DFT results

compound; symmetry; system; functional; remark; result
reaction TiF* + H* → Ti* + HF* on Si-terminated C54-TiSi2(111); -; -; rev-vdW-DF2; "this method missed its lab check; the saddle is only one stage's, and another may be higher; DFT didn't follow the whole path; the saddle is mainly another motion than the bond's breaking"; activation barrier from reactants adsorbed at infinite separation 2.21 eV
aqueous cleavage of the In-O bond of In(OH)2(H2O)-OGa(OH)2(H2O) (a cluster model of an oxide of In, Ga, Zn or Sn, such as IGZO or ITO) by HF; -; explicit solvation by 3 further H2O, 1 mol dm⁻³ etchant, mechanism in which the metal first coordinates the new ligand; PBE0-D3(BJ)/SMD//B3LYP-D4; "this method missed its lab check; the change with temperature is unreliable; the metal has fewer neighbors than in many solids, so may react far more easily than its film; the metal may hold too few waters; ωB97M-V's barriers on metals are below measured ones; forms with a further bridge, which can be much lower, were left out"; log₁₀(k_TST/s⁻¹) per bond (80 °C, [etchant] = 1 M) 6.8
gaseous InFBr⁻; -; singlet, anion of: bromofluoroindium; ωB97X-D3(BJ); -; "charge on the In atom from Hirshfeld population analysis (HPA) 0.02 e; charge on the F atom from Hirshfeld population analysis (HPA) -0.49 e; charge on the Br atom from Hirshfeld population analysis (HPA) -0.53 e"
NiAs-type BiNi; -; r²SCAN geometry; PBEsol + Boltzmann transport with a constant mean free path; not checked against measurements; "orbital contribution to the transverse MR ratio (3-axis avg., B·λ = 100 T·nm) 0.94 %; orbital contribution to the transverse MR ratio (3-axis avg., B·λ = 1000 T·nm) 28 %; orbital Δρ/ρ (B ∥ I, three-axis average, Bℓ = 100 T nm) 0.45 %; orbital Δρ/ρ (B ∥ I, three-axis average, Bℓ = 1000 T nm) 12 %"
reaction cyclo[CH(SiH3)CHCHCHCH]* → (Cp)* + SiH3* on Sc/Si-terminated ScSi(010) (axes c < a < b); -; -; harmonic transition-state theory on optB88-vdW//rev-vdW-DF2; the same calculation in rev-vdW-DF2 missed its lab check on barriers; "log10 of the backward rate constant in site⁻¹ s⁻¹ at 300 °C and unit coverages 1.2; log10 of the reaction probability per gas-surface collision at 300 °C 0.0"
W; Im-3m, cubic; Br_i, 1 bar Br2 atmosphere, in the absence of compound formation; RPBE on rescaled r2SCAN geometries; "not checked against measurements; the small cell strains the interstitial, raising its energy"; "log₁₀ solubility of Br (Br/host atomic ratio) at 100 °C -155.2; log₁₀ solubility of Br (Br/host atomic ratio) at 400 °C -87.9; log₁₀ solubility of Br (Br/host atomic ratio) at 800 °C -56.6"
gas-phase reaction V(nPr)Cl3 → VCl3 + nPr; -; -; CCSD(T)//PBE0-D3(BJ); the program warned about an electronic state; BDE at 298 K 203.4 kJ/mol
Li/Nb co-substituted wurtzite GaN with cation-site fractions of 8.33% Li and 8.33% Nb; -; 0 GPa, Ga40Li4Nb4N48 quasirandom supercell, single configuration; HSE06; this method missed its lab check; computed E_g (counting any defect levels) 1.9 eV
a-Al2O3 with a surface OH coverage of 7.2 per nm²; -; reaction MoOCl4 → MoOCl3* + Cl*, 1.11 nm² supercell; r2SCAN+rVV10; "one patch of a glass that a learned potential made; the saddle may be that of another motion; the slab has a lower form"; "q_B(reacting Al, TS) from Bader charge analysis 2.58 e; q_B(reacting O, TS) from Bader charge analysis -1.33 e; q_B(reacting Mo, TS) from Bader charge analysis 2.42 e; q_B(reacting Cl, TS) from Bader charge analysis -0.83 e"
amorphous In-Ga oxide (In:Ga = 1:1); -; "In atom (bonded to 6 O; 3.48 Å from the defect) at an O vacancy holding one H (charge +1; as H on metal; the missing O was bonded to 1 In and 2 Ga; nearest metals Ga at 1.8 Å, In at 2.0 Å, Ga at 2.7 Å, Ga at 3.0 Å and In at 3.2 Å)"; HSE06 on r2SCAN geometries; "such values missed their lab check, which had only other elements; a learned potential made the glass"; QCC C_Q for In-115 -284 MHz
Ti-alloyed polar Pca2₁ Hf0.5Zr0.5O2 with Ti on 12.5% of cation sites; -; zero stress, single Hf14Zr14Ti4O64 SQS, single domain, axis 1 ∥ long axis, axis 3 ∥ P (fluorite reference); r2SCAN+rVV10; "not checked against measurements; functionals disagree widely"; e33 piezoelectric coefficient -2.23 C m⁻²
reaction 1/3 IrAl(s) + Al(CH3)2Cl(g) → 1/3 AlCl3(s) + 1/3 IrAl3(s) + 1/2 C(s) + 3/2 CH4(g); -; -; rev-vdW-DF2; this method missed its lab check, putting depositions too far uphill; "ΔE_el for the reaction -1.32 eV; ΔG_rxn (200 °C, each gas at 1 bar) -1.18 eV; ΔG_rxn (300 °C, each gas at 1 bar) -1.15 eV; ΔG_rxn (400 °C, each gas at 1 bar) -1.12 eV"
Ni-Al compound NiAl; Pm-3m, cubic; freestanding (111) thin film (t = 0.74 nm), thickness 9 atomic layers, two Al-terminated surfaces, plus an ordered top-side F adlayer, areal density 7.1 at./nm²; PBEsol on rescaled r2SCAN geometries; -; density of states at the Fermi energy per conductor atom 0.547 states/(eV atom)
gaseous MoOCl3⁻; -; triplet, anion of: trichlorooxomolybdenum; B2GP-PLYP-D3(BJ)//ωB97X-D3(BJ); the singlet is spin-contaminated, so the true gap is probably about twice this; relative electronic energy of the singlet (triplet = 0) 0.29 eV
gaseous TiCpF2⁻; -; anion of: (cyclopentadienyl)difluorotitanium; ωB97M-V//ωB97X-D3(BJ); a ground state's spin is unsure; spin multiplicity of the ground state 3
GeSi3; P-4m2, tetragonal; Ca_Si, chemically ordered alloy, 2g lattice site, coordination shell of 2 Si and 2 Ge with mean radius 2.38 Å; DD-RSH-CAM; "may be too deep; unreliable, as a larger cell changes the relaxation energy greatly; this method missed its lab check on levels"; "Franck–Condon relaxation energy on electron trapping by the 0 charge state 0.11 eV; ⟨ħω⟩ (e⁻ capture, initial q = 0) 27 meV"
a-TiO2 with a surface OH coverage of 4.1 per nm²; -; "reaction [C5H7O2]* + HfCl4 → Cl* + [C5H7O2]HfCl3* at a full inhibitor layer of acetylacetone (enol) (bound by Hacac + OH* → C5H7O2* + H2O; 2.0 per nm²), less one molecule per cell,, 1.46 nm² supercell"; HSE06-D3(BJ)//r2SCAN+rVV10; "not checked against measurements; from a constrained structure, not a true saddle; one patch of a glass that a learned potential made"; "transition-state energy referenced to the reactants at infinite separation -1.36 eV; reaction barrier from the adsorbed state 0.60 eV"
nitrogen-on-oxygen substitutional defect in Ga2O3 (amorphous); -; site: O, original coordination: 3 Ga (1.86, 1.86, 1.91 Å), Fermi level: CBM, reference states: ½N2 and ½O2; HSE06; "a learned potential made the glass; not checked against measurements, and a related check on crystals missed; one site in one model; includes a lasting rearrangement of the glass"; formation energy of the defect in the +1 charge state 5.51 eV
cobalt silicide (CoSi2); Fm-3m, cubic; freestanding (111) thin film (t = 1.23 nm), 12 atomic layers thick, terminated on each side by Si 0.77 Å above the next Co plane before relaxation, current in the [10-1] direction at 300 K; RPBE on rescaled r2SCAN geometries; not checked against measurements; "ballistic electrical conductance per unit width with a rigid -0.2 eV shift of the Fermi level 13.5 G₀/nm; ballistic electrical conductance per unit width with a rigid -0.1 eV shift of the Fermi level 13.5 G₀/nm; ballistic electrical conductance per unit width with a rigid +0.1 eV shift of the Fermi level 11.7 G₀/nm; ballistic electrical conductance per unit width with a rigid +0.2 eV shift of the Fermi level 9.84 G₀/nm"
the gas-phase ligand exchange GaF3 + AlH3 → GaHF2 + AlH2F; -; -; transition-state theory with Eckart tunneling on PW6B95-D3(BJ)//ωB97X-D3(BJ); "not checked against measurements; in ωB97M-V at 300 °C it's limited by collisions, so only an upper bound; overstated, as the saddle lies below the reactants; the pair may be trapped as a complex"; "common logarithm of the high-pressure limiting rate coefficient in cm³ molecule⁻¹ s⁻¹ at 100 °C -9.3; common logarithm of the high-pressure limiting rate coefficient in cm³ molecule⁻¹ s⁻¹ at 200 °C -9.3; common logarithm of the high-pressure limiting rate coefficient in cm³ molecule⁻¹ s⁻¹ at 300 °C -9.3; common logarithm of the high-pressure limiting rate coefficient in cm³ molecule⁻¹ s⁻¹ at 400 °C -9.2"
gas-phase dissociative electron attachment e⁻ + Ir(acac)3 → Ir(acac)2 + acac⁻; -; acac: acetylacetonato; ωB97M-V//ωB97X-D3(BJ); not checked against measurements; thermodynamic energy threshold E_thr at 0 K 0.62 eV
bare tetragonal W2N(001), of the β-Mo2N type; -; "surface W atom (bonded to 2 N; 0.4 Å below the surface's top heavy atom; one of 8 alike)"; r2SCAN ΔSCF on r2SCAN+rVV10 geometries; "its lab check passed, but had no case like this; the surface is metastable, as it has a lower form; its calibration, in a metal, may not carry over"; binding energy of the W 4f7/2 photoemission line (zero at the Fermi level, calibrated using one measured line) 31.75 eV
monoclinic ZrO2 (P21/c) alloyed with Ce at 6.25% of the metal sites; -; epitaxially strained to the (001) plane of the polar phase at +1% biaxial strain, in its own lowest-energy orientation, single Zr30Ce2O64 SQS; r2SCAN+rVV10; -; "average Born effective charge of Ce 5.53 e; average Born effective charge of Zr 5.32 e; average Born effective charge of O -2.67 e"
reaction Al(N(CH3)2)* + H* → Al* + HN(CH3)2* on Al-terminated γ-TiAl(110); -; -; optB88-vdW//rev-vdW-DF2; the same calculation in rev-vdW-DF2 missed its lab check; activation barrier from reactants adsorbed at infinite separation 1.65 eV
the gas-phase ion-pair formation e⁻ + SiH2(NH2)2 → SiH(NH2)2⁺ + H⁻ + e⁻; -; -; ωB97M-V//ωB97X-D3(BJ); not checked against measurements; thermodynamic energy threshold E_thr at 0 K 8.96 eV
TiN(111) covered by 2/3 ML O + 1/3 ML OH, both on the N sites that continue the bulk lattice; -; Ti atom (bonded to 4 Cl, and to O of the surface) of intact adsorbed TiCl4, adsorption density 1.08 nm⁻²; r2SCAN ΔSCF on r2SCAN+rVV10 geometries; "its lab check passed, but had no case like this; an idealized termination; its calibration, in a metal, may not carry over; less sure for a transition metal in a compound"; binding energy of the Ti 2p3/2 photoemission line (zero at the Fermi level, calibrated using one measured line) 456.17 eV
adlayer of MoCp on Mo/Si-terminated tetragonal MoSi2(110); -; surface cell area 1.61 nm²; r2SCAN+rVV10//rev-vdW-DF2; "not checked against measurements; at best metastable in rev-vdW-DF2; a forced packing, past saturation"; E_f per adsorbate at 5.6 nm⁻² (average, referenced to Mo(s), CH4(g) and H2(g)) 6.79 eV
EtCpH adsorbed on Ir(111); -; EtCpH: 1-ethylcyclopentadiene; detailed balance with unit sticking on optB88-vdW//rev-vdW-DF2; the same calculation in rev-vdW-DF2 missed its lab check on binding energies; "log10(k_des/s⁻¹) at 200 °C -6.4; log10(k_des/s⁻¹) at 300 °C -1.9; log10(k_des/s⁻¹) at 400 °C 1.2"
pristine TiN(100) against an amorphous SiO2 surface carrying 4.1 OH groups per nm²; -; "initial uptake of tricarbonyl(1,3-cyclohexadiene)ruthenium after the inhibitor butanal (100 Pa; a full layer wherever it stays), precursor partial pressure 10 Pa"; transition-state theory on rev-vdW-DF2//r2SCAN+rVV10 (no better than guessing on published processes); "this method missed its lab check on sticking probabilities; first steps on ideal surfaces, not a film's selectivity; one patch of a glass that a learned potential made; the limits are for a further step that takes 1 s or no time; the slab has a lower form; this approach missed its lab check on selectivity; uptake on SiO2 may be too low; uptake on TiN(100) may be too low"; "lower limit of lg(r_TiN(100)/r_SiO2) at 150 °C -55.9; lower limit of lg(r_TiN(100)/r_SiO2) at 250 °C -45.4; lower limit of lg(r_TiN(100)/r_SiO2) at 350 °C -38.3; log10 of the TiN(100)/SiO2 uptake rate ratio, upper limit, at 150 °C -46.5; log10 of the TiN(100)/SiO2 uptake rate ratio, upper limit, at 250 °C -36.0; log10 of the TiN(100)/SiO2 uptake rate ratio, upper limit, at 350 °C -30.7"
gaseous HfCpBr3; -; name: tribromo(cyclopentadienyl)hafnium; binary-encounter-Bethe (BEB) theory on Hartree-Fock orbitals with an ωB97M-V threshold; "not checked against measurements; Hartree-Fock's electronic state may differ from DFT's"; "total ionisation cross section σ_ion for 10 eV electrons 0.127 Å²; total ionisation cross section σ_ion for 12 eV electrons 1.07 Å²; total ionisation cross section σ_ion for 15 eV electrons 4.76 Å²; total ionisation cross section σ_ion for 20 eV electrons 10.7 Å²; total ionisation cross section σ_ion for 30 eV electrons 18.5 Å²; total ionisation cross section σ_ion for 50 eV electrons 24.3 Å²"
SiCl2I2(a) → SiCl2I(a) + I(a) on the Si-terminated (10-12) face of NbSi2; -; -; harmonic transition-state theory on RPBE//rev-vdW-DF2; the saddle is mainly another motion than the bond's breaking; "log10 of the backward rate constant in site⁻¹ s⁻¹ at 300 °C and unit coverages -1.2; log10 of the reaction probability per gas-surface collision at 300 °C -10.2"
gaseous LaCl2(NHMe)⁻; -; doublet, anion of: dichloro(methylamido)lanthanum; ωB97X-D3(BJ); -; "charge on the La atom from Hirshfeld population analysis (HPA) 0.22 e; Hirshfeld charge per Cl atom -0.43 e; Hirshfeld charge on the methylamido ligand -0.36 e; net Hirshfeld spin population at the La site 0.94; Hirshfeld spin density on each chlorine atom 0.01; Hirshfeld spin population on the methylamido ligand 0.03"